[r2SCAN+rVV10] AlN with 25% cation-site Dy doping in the layered-hexagonal (h-BN-type) phase, layers held planar, 0 GPa, Al₃₆Dy₁₂N₄₈ quasirandom supercell, single configuration: effective coordination number of Al = 4.1, mean bond length of Al = 1.959 Å, effective coordination number of Dy = 4.7, mean bond length of Dy = 2.242 Å, effective coordination number of N = 3.9, mean bond length of N = 1.996 Å
[r2SCAN+rVV10] Ca/O co-doped Al₀.₇₅Sc₀.₂₅N (4.17% Ca on metal sites, 4.17% O on anion sites) constrained to the flat-layered hexagonal geometry, 0 GPa, Al₃₄Sc₁₂Ca₂N₄₆O₂ quasirandom supercell, single configuration: effective coordination number of Al = 4.4, mean bond length of Al = 1.963 Å, effective coordination number of Sc = 4.8, mean bond length of Sc = 2.107 Å, effective coordination number of Ca = 4.9, mean bond length of Ca = 2.216 Å
[r2SCAN+rVV10] indium and gadolinium co-doped AlN, hexagonal BN-like polymorph with planarity enforced, 12.5% and 12.5% of cation sites respectively, 0 GPa, Al₃₆In₆Gd₆N₄₈ quasirandom supercell, single configuration: effective coordination number of Al = 4.2, mean bond length of Al = 1.955 Å, effective coordination number of Gd = 4.7, mean bond length of Gd = 2.258 Å, effective coordination number of In = 4.7, mean bond length of In = 2.173 Å
[r2SCAN+rVV10] rock-salt MgO with 1 Al for Mg and 1 N for O in 16 formula units, lowest arrangement found, stress-free, space group I4mm (remark: not checked against measurements): effective coordination number of Al = 5.9, largest displacement of Al from its ideal site = 0.08 Å, largest displacement of O from its ideal site = 0.15 Å, largest displacement of N from its ideal site = 0.11 Å